formula, theory, N(E) within ~0.4 eV of E_F [states/eV per atom]
D019 WIr3, LDA, 0.577